Simulation summary

Task: estimate the DFT (r2SCAN) result for sulfur on the carbon site complexed with boron on the carbon site in 4H-SiC in P6_3mc, #186 (4H, q = -1, C site with 4 Si at 1.88–1.90 Å and C site with 4 Si at 1.89 Å) (remark: such values missed their lab check; the frozen core may make Si's shifts 10 to 20% too large).
Answer: initial-state Si 2p binding-energy shift from the perfect crystal (one atom 1.3 Å from the defect's centre) -0.49 eV, initial-state Si 2p binding-energy shift from the perfect crystal (one atom 2.2 Å from the defect's centre) 0.24 eV, initial-state Si 2p binding-energy shift from the perfect crystal (mean over 2 atoms 2.5 Å from the defect's centre) -0.86 eV, initial-state Si 2p binding-energy shift from the perfect crystal (one atom 3.2 Å from the defect's centre) 0.33 eV, initial-state Si 2p binding-energy shift from the perfect crystal (one atom 3.3 Å from the defect's centre) -0.83 eV and initial-state Si 2p binding-energy shift from the perfect crystal (one atom 3.6 Å from the defect's centre) -0.83 eV